[r²SCAN] In2ZnPd2 [P-3m1, #164]: L* value = 76, CIELAB red-green coordinate a* = -1, CIELAB b* = -4, chroma C* = 4
[r²SCAN] Nb2Be17 [R-3m]: L* value = 76, CIELAB red-green coordinate a* = 1, CIELAB b* = 3, chroma C* = 4
[r²SCAN] Ag6Zn5Ga [Cmmm]: L* value = 85, CIELAB red-green coordinate a* = 2, CIELAB b* = 1, chroma C* = 2
[r²SCAN] MnFeAl2 [P4/mmm]: L* value = 77, CIELAB red-green coordinate a* = -3, CIELAB b* = 3, chroma C* = 4
[r²SCAN] In3Y2Ca2 [R-3m, #166]: L* value = 77, CIELAB red-green coordinate a* = 2, CIELAB b* = 4, chroma C* = 4
[r²SCAN] Zn4Ba3 [Cmcm, #63]: L* value = 81, CIELAB red-green coordinate a* = 1, CIELAB b* = 10, chroma C* = 10
[r²SCAN] InZn5Sr2 [Cmcm, #63]: L* value = 84, CIELAB red-green coordinate a* = -1, CIELAB b* = 10, chroma C* = 11
[r²SCAN] Ir2NiMg [Cm, #8]: L* value = 83, CIELAB red-green coordinate a* = 1, CIELAB b* = 5, chroma C* = 5
[r²SCAN] TlPd3H [Pm-3m, #221]: L* value = 87, CIELAB red-green coordinate a* = 0.00, CIELAB b* = 7, chroma C* = 7
[r²SCAN+rVV10] CaFeP [P4/nmm]: L* value = 72, CIELAB red-green coordinate a* = -3, CIELAB b* = 7, chroma C* = 8
[r²SCAN] InTiHf2 [P4/mmm, #123]: L* value = 80, CIELAB red-green coordinate a* = 1, CIELAB b* = 5, chroma C* = 5
[r²SCAN] Sn3GaMg4Sr2 [P-4m2, #115]: L* value = 74, CIELAB red-green coordinate a* = -4, CIELAB b* = -7, chroma C* = 8